r²SCAN run on Mn1 Ti3 in Immm, #71 finished: magnetic moment = 0.00 μB per atom
r2SCAN+rVV10 run on Ag1 Cl5 Tc1 in P-1, #2 finished: magnetic moment = 0.00 μB per atom